DFT results

| Compound | Symmetry | Method | Remark | Net moment [μB per atom] |
|---|---|---|---|---|
| orthorhombic CeHf2O6 | Pmmn | r2SCAN+rVV10 | - | 0.00 |
| orthorhombic InAlS3 | Pnma | r2SCAN+rVV10 | - | 0.00 |
| tetragonal Tb5Ni2Pb | I4/mcm | DFT (r2SCAN) | 4f moments left out; the magnetic order is undecided | 0.06 |
| monoclinic NaYIn2Br6 | P2_1/c | DFT-PBE | - | 0.00 |